DFT results

Y3C2 (P-3m1, no. 164) was studied in PBEsol, where its ρph(300 K) along the most conductive axis equals 34.52 uOhm cm, its ρ_max/ρ_min over crystal directions equals 6.28, its Ziman resistivity ρe-ph at T = 77 K equals 6.32 uOhm cm, its phonon-limited TCR at room temperature equals 0.399 % per K, its Drude transport lifetime τtr at room temperature equals 20.5 fs and its DFT-PBEsol intraband plasma frequency equals 2.23 eV.

Rb2KAg9Au6 (P6/mmm, no. 191) was studied in r2SCAN, where its ρph(300 K) along the most conductive axis equals 5.30 uOhm cm, its ρ_max/ρ_min over crystal directions equals 2.82, its r2SCAN electron-phonon resistivity at 77 K in the Ziman approximation equals 2.10 uOhm cm, its r2SCAN phonon-limited TCR at room temperature equals 0.340 % per K, its Drude mean free time of electrons at room temperature from the r2SCAN functional equals 17.4 fs and its r2SCAN plasma frequency equals 5.51 eV.

Within PBEsol, FeNi3 (P63/mmc) is found to have a ρph(300 K) along the most conductive axis of 2.43 uOhm cm, a mean spin polarization of the phonon-limited electrical conductivity of 95 %, a magnitude of the mean phonon-limited current spin polarization of 95 % and a maximum spin polarization of the phonon-limited current over all directions of 96 %.

Zr5C4O (R-3m, no. 166) was studied in r2SCAN, where its ρph(300 K) along the most conductive axis equals 42.90 uOhm cm.

Ti3CN2 (Immm, no. 71) was studied in PBEsol, where its ρph(300 K) along the most conductive axis equals 12.20 uOhm cm, its ρ_max/ρ_min over crystal directions equals 1.25, its Ziman resistivity ρe-ph at T = 77 K equals 0.63 uOhm cm, its phonon-limited TCR at room temperature equals 0.489 % per K, its Drude transport lifetime τtr at room temperature equals 8.8 fs and its DFT-PBEsol intraband plasma frequency equals 6.42 eV.

Li2Rh (P6/mmm, no. 191) (spin-orbit: if heavy) was studied in r2SCAN, where its ρph(300 K) along the most conductive axis equals 1.64 uOhm cm, its ρ_max/ρ_min over crystal directions equals 20.32, its phonon-limited resistivity at 77 K from the Ziman formula (r2SCAN, including any spin-orbit correction) equals 0.68 uOhm cm, its temperature coefficient of the phonon-limited resistivity at room temperature (r2SCAN, with any spin-orbit correction) equals 0.374 % per K, its Drude relaxation time at room temperature (r2SCAN, with any spin-orbit correction) equals 29.3 fs and its r2SCAN plasma energy including any spin-orbit correction equals 6.11 eV.

YZr2N3 (P-3m1) (spin-orbit: if heavy) was studied in r2SCAN, where its ρph(300 K) along the most conductive axis equals 17.95 uOhm cm, its ρ_max/ρ_min over crystal directions equals 1.17, its phonon-limited resistivity at 77 K from the Ziman formula (r2SCAN, including any spin-orbit correction) equals 1.51 uOhm cm, its temperature coefficient of the phonon-limited resistivity at room temperature (r2SCAN, with any spin-orbit correction) equals 0.441 % per K, its Drude relaxation time at room temperature (r2SCAN, with any spin-orbit correction) equals 6.7 fs and its r2SCAN plasma energy including any spin-orbit correction equals 6.20 eV.

VFe3 (Fm-3m, no. 225) was studied in PBEsol, where its ρph(300 K) along the most conductive axis equals 17.45 uOhm cm, its mean spin polarization of the phonon-limited electrical conductivity equals 23 %, its magnitude of the mean phonon-limited current spin polarization equals 23 % and its maximum spin polarization of the phonon-limited current over all directions equals 23 %.